Calculated properties

crystal & space group & system & functional & remark & result \\
\hline
Cs2(N3)Br & P4/mbm & holes & HSE06 + SOC & - & Seebeck coefficient at 900 K (doping 1e+18 per cm³) 768 μV/K; Seebeck coefficient at 900 K (doping 1e+19 per cm³) 570 μV/K; Seebeck coefficient at 900 K (doping 1e+20 per cm³) 372 μV/K; Seebeck coefficient at 900 K (doping 1e+21 per cm³) 177 μV/K \\
anti-CdI2-type ditantalum carbide & - & holes & r²SCAN + SOC & The undoped crystal's own electrons and holes change the coefficient by 10 μV/K or more up to 10²¹ per cm³ at 300 K, up to 10²¹ at 600 K and up to 10²¹ at 900 K, and the second set's often at heavier doping and lower temperature too. Those values, of which some even have their sign reversed, hang on the overlap, and on giving electrons and holes the same relaxation time. r2SCAN can close a real gap. HSE06 gives these bands no gap & Seebeck coefficient at 900 K (doping 1e+18 per cm³) -67 μV/K; Seebeck coefficient at 900 K (doping 1e+19 per cm³) -67 μV/K; Seebeck coefficient at 900 K (doping 1e+20 per cm³) -67 μV/K; Seebeck coefficient at 900 K (doping 1e+21 per cm³) -62 μV/K \\
KMgBi & P4/nmm & holes & HSE06 + SOC & - & Seebeck coefficient at 900 K (doping 1e+18 per cm³) -35 μV/K; Seebeck coefficient at 900 K (doping 1e+19 per cm³) 333 μV/K; Seebeck coefficient at 900 K (doping 1e+20 per cm³) 185 μV/K; Seebeck coefficient at 900 K (doping 1e+21 per cm³) 83 μV/K \\
Ag2SnTe2S & Cmc21 & electrons & r²SCAN + SOC & The undoped crystal's own electrons and holes change the coefficient by 10 μV/K or more up to 10¹⁸ per cm³ at 300 K, up to 10¹⁹ at 600 K and up to 10¹⁹ at 900 K, and the second set's often at heavier doping and lower temperature too. Those values hang on the gap, and on giving electrons and holes the same relaxation time. r2SCAN usually makes a gap too narrow. HSE06 gives these bands a gap of 0.52 eV & Seebeck coefficient at 900 K (doping 1e+18 per cm³) -90 μV/K; Seebeck coefficient at 900 K (doping 1e+19 per cm³) -114 μV/K; Seebeck coefficient at 900 K (doping 1e+20 per cm³) -145 μV/K; Seebeck coefficient at 900 K (doping 1e+21 per cm³) -78 μV/K \\
BaCa$_{2}$As$_{2}$ & P-3m1, trigonal & holes & HSE06 + SOC & - & Seebeck coefficient at 900 K (doping 1e+18 per cm³) 804 μV/K; Seebeck coefficient at 900 K (doping 1e+19 per cm³) 606 μV/K; Seebeck coefficient at 900 K (doping 1e+20 per cm³) 409 μV/K; Seebeck coefficient at 900 K (doping 1e+21 per cm³) 222 μV/K \\
LaZr3F15 & R3m & electrons & r²SCAN + SOC & The electrons are so heavy that they may hop rather than move in bands, which the calculation assumes & Seebeck coefficient at 900 K (doping 1e+18 per cm³) -862 μV/K; Seebeck coefficient at 900 K (doping 1e+19 per cm³) -663 μV/K; Seebeck coefficient at 900 K (doping 1e+20 per cm³) -465 μV/K; Seebeck coefficient at 900 K (doping 1e+21 per cm³) -265 μV/K \\
BaAuTeF & P4/nmm, tetragonal & holes & HSE06 + SOC & - & Seebeck coefficient at 900 K (doping 1e+18 per cm³) 616 μV/K; Seebeck coefficient at 900 K (doping 1e+19 per cm³) 419 μV/K; Seebeck coefficient at 900 K (doping 1e+20 per cm³) 229 μV/K; Seebeck coefficient at 900 K (doping 1e+21 per cm³) 89 μV/K \\
RbSbO$_{2}$ & C2/c, monoclinic & holes & HSE06 + SOC & - & Seebeck coefficient at 900 K (doping 1e+18 per cm³) 807 μV/K; Seebeck coefficient at 900 K (doping 1e+19 per cm³) 608 μV/K; Seebeck coefficient at 900 K (doping 1e+20 per cm³) 409 μV/K; Seebeck coefficient at 900 K (doping 1e+21 per cm³) 208 μV/K \\
Zr$_{2}$NiRuSb$_{2}$ & I-42d, tetragonal & electrons & HSE06 + SOC & - & Seebeck coefficient at 900 K (doping 1e+18 per cm³) -353 μV/K; Seebeck coefficient at 900 K (doping 1e+19 per cm³) -443 μV/K; Seebeck coefficient at 900 K (doping 1e+20 per cm³) -257 μV/K; Seebeck coefficient at 900 K (doping 1e+21 per cm³) -96 μV/K \\
Sr$_{3}$Sc$_{2}$TeO$_{9}$ & P-3m1, trigonal & holes & r²SCAN + SOC & - & Seebeck coefficient at 900 K (doping 1e+18 per cm³) 807 μV/K; Seebeck coefficient at 900 K (doping 1e+19 per cm³) 609 μV/K; Seebeck coefficient at 900 K (doping 1e+20 per cm³) 412 μV/K; Seebeck coefficient at 900 K (doping 1e+21 per cm³) 221 μV/K \\
wurtzite ZnO & P63mc & holes & HSE06 + SOC & - & Seebeck coefficient at 900 K (doping 1e+19 per cm³) 600 μV/K; Seebeck coefficient at 900 K (doping 1e+20 per cm³) 402 μV/K \\
CaSn5Se6 & C2/m & electrons & HSE06 + SOC & - & Seebeck coefficient at 900 K (doping 1e+18 per cm³) -46 μV/K; Seebeck coefficient at 900 K (doping 1e+19 per cm³) -284 μV/K; Seebeck coefficient at 900 K (doping 1e+20 per cm³) -197 μV/K; Seebeck coefficient at 900 K (doping 1e+21 per cm³) -69 μV/K \\
RbCd(CO$_{3}$)F & P-6m2, hexagonal & holes & r²SCAN + SOC & The holes are so heavy that they may hop rather than move in bands, which the calculation assumes & Seebeck coefficient at 900 K (doping 1e+18 per cm³) 876 μV/K; Seebeck coefficient at 900 K (doping 1e+19 per cm³) 678 μV/K; Seebeck coefficient at 900 K (doping 1e+20 per cm³) 480 μV/K; Seebeck coefficient at 900 K (doping 1e+21 per cm³) 280 μV/K \\
rhodium monosilicide (RhSi) & P2$_{1}$/c, monoclinic & holes & HSE06 + SOC & - & Seebeck coefficient at 900 K (doping 1e+18 per cm³) -11 μV/K; Seebeck coefficient at 900 K (doping 1e+19 per cm³) -9 μV/K; Seebeck coefficient at 900 K (doping 1e+20 per cm³) 4 μV/K; Seebeck coefficient at 900 K (doping 1e+21 per cm³) 56 μV/K \\
La$_{2}$P$_{3}$N$_{7}$ & C2/c, monoclinic & electrons & r²SCAN + SOC & - & Seebeck coefficient at 900 K (doping 1e+18 per cm³) -780 μV/K; Seebeck coefficient at 900 K (doping 1e+19 per cm³) -582 μV/K; Seebeck coefficient at 900 K (doping 1e+20 per cm³) -385 μV/K; Seebeck coefficient at 900 K (doping 1e+21 per cm³) -195 μV/K \\
orthorhombic magnesium silicon nitride & - & electrons & HSE06 + SOC & - & Seebeck coefficient at 900 K (doping 1e+18 per cm³) -508 μV/K; Seebeck coefficient at 900 K (doping 1e+19 per cm³) -312 μV/K; Seebeck coefficient at 900 K (doping 1e+20 per cm³) -135 μV/K \\
Li$_{2}$B$_{2}$Se$_{5}$ & C2/c, monoclinic & holes & r²SCAN + SOC & - & Seebeck coefficient at 900 K (doping 1e+18 per cm³) 740 μV/K; Seebeck coefficient at 900 K (doping 1e+19 per cm³) 542 μV/K; Seebeck coefficient at 900 K (doping 1e+20 per cm³) 348 μV/K; Seebeck coefficient at 900 K (doping 1e+21 per cm³) 171 μV/K \\
Ag$_{2}$BO$_{2}$F & Cmcm, orthorhombic & electrons & r²SCAN + SOC & - & Seebeck coefficient at 900 K (doping 1e+18 per cm³) -610 μV/K; Seebeck coefficient at 900 K (doping 1e+19 per cm³) -412 μV/K; Seebeck coefficient at 900 K (doping 1e+20 per cm³) -221 μV/K; Seebeck coefficient at 900 K (doping 1e+21 per cm³) -74 μV/K \\
SrIn$_{2}$ & P6$_{3}$/mmc, hexagonal & holes & HSE06 + SOC & - & Seebeck coefficient at 900 K (doping 1e+18 per cm³) -52 μV/K; Seebeck coefficient at 900 K (doping 1e+19 per cm³) -51 μV/K; Seebeck coefficient at 900 K (doping 1e+20 per cm³) -41 μV/K; Seebeck coefficient at 900 K (doping 1e+21 per cm³) 40 μV/K \\
CuNb13O33 & C2/m & holes & HSE06 + SOC & The holes are so heavy that they may hop rather than move in bands, which the calculation assumes & Seebeck coefficient at 900 K (doping 1e+18 per cm³) 669 μV/K; Seebeck coefficient at 900 K (doping 1e+19 per cm³) 471 μV/K; Seebeck coefficient at 900 K (doping 1e+20 per cm³) 270 μV/K; Seebeck coefficient at 900 K (doping 1e+21 per cm³) 45 μV/K \\
ordered Sr$_{0.5}$Ca$_{0.5}$O & R-3m, rhombohedral & electrons & HSE06 + SOC & - & Seebeck coefficient at 900 K (doping 1e+18 per cm³) -662 μV/K; Seebeck coefficient at 900 K (doping 1e+19 per cm³) -465 μV/K; Seebeck coefficient at 900 K (doping 1e+20 per cm³) -270 μV/K; Seebeck coefficient at 900 K (doping 1e+21 per cm³) -103 μV/K \\
TiRhAs & F-43m, cubic & holes & r²SCAN + SOC & The undoped crystal's own electrons and holes change the coefficient by 10 μV/K or more up to 10¹⁸ per cm³ at 900 K, and the second set's often at heavier doping and lower temperature too. Those values hang on the gap, and on giving electrons and holes the same relaxation time. r2SCAN usually makes a gap too narrow. HSE06 gives these bands a gap of 1.59 eV & Seebeck coefficient at 900 K (doping 1e+18 per cm³) 460 μV/K; Seebeck coefficient at 900 K (doping 1e+19 per cm³) 550 μV/K; Seebeck coefficient at 900 K (doping 1e+20 per cm³) 361 μV/K; Seebeck coefficient at 900 K (doping 1e+21 per cm³) 188 μV/K \\
Tb(HCO2)3 & R3m & electrons & HSE & - & Seebeck coefficient at 900 K (doping 1e+18 per cm³) -726 μV/K; Seebeck coefficient at 900 K (doping 1e+19 per cm³) -527 μV/K; Seebeck coefficient at 900 K (doping 1e+20 per cm³) -331 μV/K; Seebeck coefficient at 900 K (doping 1e+21 per cm³) -152 μV/K \\
Cu2BeSiS4 & I-42m & electrons & r²SCAN + SOC & - & Seebeck coefficient at 900 K (doping 1e+18 per cm³) -752 μV/K; Seebeck coefficient at 900 K (doping 1e+19 per cm³) -554 μV/K; Seebeck coefficient at 900 K (doping 1e+20 per cm³) -361 μV/K; Seebeck coefficient at 900 K (doping 1e+21 per cm³) -193 μV/K \\
MgHgSe2 & Pmn21 & holes & r²SCAN + SOC & The undoped crystal's own electrons and holes change the coefficient by 10 μV/K or more up to 10¹⁸ per cm³ at 900 K, and the second set's often at heavier doping and lower temperature too. Those values hang on the gap, and on giving electrons and holes the same relaxation time. r2SCAN usually makes a gap too narrow. HSE06 gives these bands a gap of 1.28 eV & Seebeck coefficient at 900 K (doping 1e+18 per cm³) 493 μV/K; Seebeck coefficient at 900 K (doping 1e+19 per cm³) 436 μV/K; Seebeck coefficient at 900 K (doping 1e+20 per cm³) 250 μV/K; Seebeck coefficient at 900 K (doping 1e+21 per cm³) 110 μV/K \\
Tm(OH)$_{2}$Cl & P2$_{1}$/m, monoclinic & electrons & HSE & - & Seebeck coefficient at 900 K (doping 1e+18 per cm³) -645 μV/K; Seebeck coefficient at 900 K (doping 1e+19 per cm³) -448 μV/K; Seebeck coefficient at 900 K (doping 1e+20 per cm³) -256 μV/K; Seebeck coefficient at 900 K (doping 1e+21 per cm³) -101 μV/K \\
tungsten digermanide (WGe$_{2}$) & I4/mmm, tetragonal & holes & HSE06 + SOC & - & Seebeck coefficient at 900 K (doping 1e+18 per cm³) -19 μV/K; Seebeck coefficient at 900 K (doping 1e+19 per cm³) -18 μV/K; Seebeck coefficient at 900 K (doping 1e+20 per cm³) -15 μV/K; Seebeck coefficient at 900 K (doping 1e+21 per cm³) 14 μV/K \\
GaVO4 & I-4 & electrons & HSE06 + SOC & - & Seebeck coefficient at 900 K (doping 1e+18 per cm³) -730 μV/K; Seebeck coefficient at 900 K (doping 1e+19 per cm³) -532 μV/K; Seebeck coefficient at 900 K (doping 1e+20 per cm³) -335 μV/K; Seebeck coefficient at 900 K (doping 1e+21 per cm³) -153 μV/K \\
Sr2NdTaO6 & P21/c & holes & r²SCAN + SOC & The holes are so heavy that they may hop rather than move in bands, which the calculation assumes & Seebeck coefficient at 900 K (doping 1e+18 per cm³) 876 μV/K; Seebeck coefficient at 900 K (doping 1e+19 per cm³) 677 μV/K; Seebeck coefficient at 900 K (doping 1e+20 per cm³) 479 μV/K; Seebeck coefficient at 900 K (doping 1e+21 per cm³) 280 μV/K \\
Ba$_{2}$Ca$_{2}$P$_{2}$O & I4/mmm, tetragonal & holes & r²SCAN + SOC & The undoped crystal's own electrons and holes change the coefficient by 10 μV/K or more up to 10¹⁸ per cm³ at 900 K, and the second set's often at heavier doping and lower temperature too. Those values hang on the gap, and on giving electrons and holes the same relaxation time. r2SCAN usually makes a gap too narrow. HSE06 gives these bands a gap of 1.09 eV & Seebeck coefficient at 900 K (doping 1e+18 per cm³) 327 μV/K; Seebeck coefficient at 900 K (doping 1e+19 per cm³) 429 μV/K; Seebeck coefficient at 900 K (doping 1e+20 per cm³) 250 μV/K; Seebeck coefficient at 900 K (doping 1e+21 per cm³) 124 μV/K \\
BaLaCuO$_{3}$ & Cmcm, orthorhombic & electrons & r²SCAN + SOC & - & Seebeck coefficient at 900 K (doping 1e+18 per cm³) -717 μV/K; Seebeck coefficient at 900 K (doping 1e+19 per cm³) -519 μV/K; Seebeck coefficient at 900 K (doping 1e+20 per cm³) -321 μV/K; Seebeck coefficient at 900 K (doping 1e+21 per cm³) -125 μV/K \\
Ruddlesden–Popper Cs$_{2}$SnI$_{2}$Cl$_{2}$ & - & holes & HSE06 + SOC & - & Seebeck coefficient at 900 K (doping 1e+18 per cm³) 527 μV/K; Seebeck coefficient at 900 K (doping 1e+19 per cm³) 328 μV/K; Seebeck coefficient at 900 K (doping 1e+20 per cm³) 135 μV/K \\